Calculated properties

At the HSE06 hybrid DFT level, the calcium-hafnium pair (Ca_Al–Hf_Al) in wurtzite AlN (charge +1, spin 1/2, about C1 symmetry, nucleus: Al with 4 N at 1.85 to 1.90 Å, 1.9 Å from the atom with the most spin, the lower in isotropic coupling's size of 2 such) shows an e²qQ/h of ²⁷Al of 6.02 MHz, a ηQ of 0.84, a Voronoi spin population of the atom of -0.004 electrons, a spin-up minus spin-down s occupation in the atom's PAW sphere of -0.003 electrons, a local p-channel spin population (PAW-sphere projection) of -0.006 electrons and a d-orbital spin population in the atom's PAW sphere of 0.003 electrons.
According to r2SCAN on HSE06 geometries, the zinc-nickel pair (Zn_Si–Ni_i) in diamond cubic Si (charge -1, spin 1/2, about Cs symmetry, nucleus: Si with 4 Si at 2.36 Å, 8.01 Å from the atom with the most spin, mean of 2 alike) (remark: the isotropic part lacks core polarization) has an A_iso(²⁹Si) of -9.82 MHz and an axial component b of the ²⁹Si hyperfine tensor (A∥ = a + 2b) of -1.70 MHz.
At the DFT-LDA level, Hf0.5Zr0.5O2 (polar orthorhombic Pca2₁) doped with Sr on 3.12% of the cation sublattice and charge-balanced by vacancies on 1.56% of O sites ((111) film at -2% biaxial strain, one quasi-random Zr16Hf15SrO63 cell, uniform polarization reversal with the polar and spacer layers swapping roles) (remark: the same calculation in r2SCAN+rVV10 missed its lab check; real films switch at far lower fields) shows an Ec,int from the path's maximum slope, forward direction of 8.6 MV/cm and an intrinsic coercive field from the maximum slope of the switching path, backward of 4.7 MV/cm.
At the DD-RSH-CAM level, Pd on La's site in cubic La2O3 (space group Ia-3) (on the 8a site with 6 O neighbours at a mean 2.45 Å) shows a nearest-neighbor Pd-O distance (charge state -2) of 2.12 Å, a palladium displacement from the lattice site in the -2 charge state of 1.22 Å, a nearest-neighbor Pd-O distance (charge state -3) of 2.09 Å and a palladium displacement from the lattice site in the -3 charge state of 1.48 Å.
According to HSE06 hybrid DFT, substitutional molybdenum on the indium site in bixbyite In2O3 (C2-symmetric In site, charge +2, 1 unpaired electron) has an on-site spring constant k_min of molybdenum in the most compliant direction of 29.4 eV/Å², a middle eigenvalue of the on-site force-constant matrix of Mo of 32.9 eV/Å² and an on-site force constant of Mo along the stiffest direction of 35.3 eV/Å².
According to optB88-vdW on rev-vdW-DF2 geometries, an ordered monolayer of the carboxylic acid C9H18O2 (R-COOH → RCOO* + ½ H2, R = octyl) on clean NiAl(110) (4.33 molecules per nm², 1 per cell) (remark: this kind of calculation missed its lab check; such changes were mostly too negative; noisy by about 0.05 eV) has a work function difference (coated minus uncoated) of -1.80 eV.
According to LAK on r2SCAN geometries, an In atom (neighbours O at 2.09, 2.11, 2.25 and 2.26 Å; H at 1.82 Å; nearest metal Zn at 2.86 Å; 1.82 Å from the defect) at an O vacancy with one H 2.4 Å away (charge -1; as H on metal; the missing O was bonded to 1 In and 2 Zn; the metals nearest to the vacant site are Zn at 1.5 Å, Zn at 1.6 Å, In at 2.4 Å, Zn at 2.8 Å and Zn at 2.9 Å) in non-crystalline In–Ga–Zn oxide with [In]:[Ga]:[Zn] = 5:1:6 (remark: such values missed their lab check, which had only other elements; a learned potential made the glass; it may ionize in a larger cell; metals trap two of the electrons, and in HSE06 such forms are almost never as stable as charge +1) has a ¹¹⁵In nuclear quadrupole coupling constant (C_Q) of 288 MHz and an asymmetry parameter η of the electric field gradient tensor of 0.68.
According to r2SCAN with half a core hole, an O atom (neighbours Zn at 1.99 Å (which has 4 O), In at 2.15 Å (6 O), In at 2.19 Å (5 O), Zn at 2.23 Å (5 O)) in non-crystalline In–Ga–Zn oxide with [In]:[Ga]:[Zn] = 2:1:3 (defect-free, quenched sample 5, 1 eV broadening, energy scale calibrated to ZnO's measured peak) (remark: such values missed their lab check; a learned potential made the glass) has an O K-edge absorption onset at a cross section of 0.25 Mb of 531.29 eV, an intensity-weighted mean energy of the O K-edge absorption (528–548 eV) of 538.32 eV, an O K-edge XAS peak position (1st of 3 peaks) of 534.1 eV, an O K-edge NEXAFS peak energy (2nd peak out of 3) of 537.5 eV and an E_peak (O K-edge absorption, peak 3 of 3) of 539.3 eV.